Relaxed structures from a DFT study of a free-standing 1.47 nm diameter [100] nanowire of TiSi2 (Cmcm); 42 atoms per repeat

They can include metastable forms, forms that only their symmetry keeps from distorting, and reference structures, such as a clean host or a free molecule. Many lattices were held, and may come from another functional.

A wire (28 Si and 14 Ti atoms), relaxed in PBEsol:
42
Lattice="3.5282 0 0 0 25.3 0 0 -12.65 21.9104" pbc="T F F"
Si 1.764 5.366 5.53
Si 0 7.183 5.595
Si 1.764 8.992 5.639
Si 1.764 1.891 5.69
Si 0 3.574 5.756
Si 0 10.746 5.836
Ti 0 5.419 7.639
Ti 0 1.931 7.746
Ti 0 8.868 7.703
Ti 0 12.34 7.775
Si 1.764 3.662 8.076
Si 1.764 7.148 8.099
Si 1.764 10.647 8.05
Si 1.764 0.092 8.363
Si 1.764 12.482 9.631
Si 1.764 5.411 9.74
Si 1.764 1.957 9.797
Si 1.764 8.91 9.755
Ti 0 0.196 10.239
Ti 0 3.697 10.347
Ti 0 7.159 10.343
Ti 0 10.666 10.275
Si 1.764 0.115 12.25
Si 1.764 10.725 12.236
Si 0 12.447 12.201
Si 0 1.788 12.291
Si 1.764 3.631 12.308
Si 0 5.396 12.291
Si 1.764 7.178 12.313
Si 0 8.938 12.301
Ti 1.764 12.322 14.109
Ti 1.764 1.887 14.237
Ti 1.764 5.408 14.283
Ti 1.764 8.982 14.282
Si 0 3.652 14.825
Si 0 7.171 14.861
Si 0 10.82 14.935
Si 0 1.758 16.196
Si 0 8.983 16.424
Si 0 5.374 16.61
Ti 1.764 3.562 16.763
Ti 1.764 7.175 16.777

A wire (28 Si and 14 Ti atoms), relaxed in r2SCAN:
42
Lattice="3.5282 0 0 0 25.3 0 0 -12.65 21.9104" pbc="T F F"
Si 1.764 1.925 5.498
Si 1.764 5.359 5.463
Si 0 7.183 5.522
Si 1.764 8.978 5.583
Si 0 3.563 5.69
Si 0 10.726 5.764
Ti 0 5.416 7.589
Ti 0 1.892 7.68
Ti 0 8.869 7.661
Ti 0 12.351 7.68
Si 1.764 3.645 8.03
Si 1.764 10.653 7.993
Si 1.764 7.153 8.106
Si 1.764 0.046 8.377
Si 1.764 12.518 9.502
Si 1.764 1.948 9.732
Si 1.764 5.398 9.691
Si 1.764 8.945 9.717
Ti 0 0.185 10.26
Ti 0 3.686 10.346
Ti 0 7.17 10.338
Ti 0 10.728 10.268
Si 1.764 0.11 12.291
Si 0 1.781 12.309
Si 1.764 3.632 12.324
Si 0 5.397 12.302
Si 1.764 7.189 12.326
Si 0 8.95 12.314
Si 1.764 10.748 12.259
Si 0 12.447 12.273
Ti 1.764 12.284 14.191
Ti 1.764 1.875 14.265
Ti 1.764 5.411 14.309
Ti 1.764 8.995 14.315
Si 0 3.66 14.912
Si 0 7.177 14.954
Si 0 10.829 15.114
Si 0 1.747 16.241
Si 0 8.985 16.523
Si 0 5.372 16.69
Ti 1.764 3.552 16.839
Ti 1.764 7.173 16.88

A wire (28 Si and 14 Ti atoms, net moment 1 μB), relaxed in r2SCAN:
42
Lattice="3.5282 0 0 0 25.3 0 0 -12.65 21.9104" pbc="T F F"
Si 1.764 1.926 5.492
Si 1.764 5.356 5.46
Si 0 7.178 5.517
Si 1.764 8.972 5.577
Si 0 3.563 5.69
Si 0 10.719 5.756
Ti 0 5.419 7.589
Ti 0 1.898 7.68
Ti 0 8.866 7.658
Ti 0 12.346 7.669
Si 1.764 3.65 8.03
Si 1.764 10.649 7.982
Si 1.764 7.154 8.109
Si 1.764 0.052 8.379
Si 1.764 12.515 9.487
Si 1.764 1.954 9.733
Si 1.764 5.401 9.694
Si 1.764 8.95 9.716
Ti 0 0.189 10.26
Ti 0 3.69 10.35
Ti 0 7.174 10.341
Ti 0 10.733 10.27
Si 1.764 0.108 12.287
Si 0 1.778 12.313
Si 1.764 3.633 12.328
Si 0 5.399 12.306
Si 1.764 7.192 12.33
Si 0 8.952 12.32
Si 1.764 10.749 12.265
Si 0 12.444 12.284
Ti 1.764 12.28 14.2
Ti 1.764 1.873 14.269
Ti 1.764 5.413 14.317
Ti 1.764 8.997 14.324
Si 0 3.647 14.897
Si 0 7.187 14.952
Si 0 10.832 15.135
Si 0 1.741 16.246
Si 0 8.987 16.539
Si 0 5.368 16.667
Ti 1.764 3.549 16.827
Ti 1.764 7.169 16.877
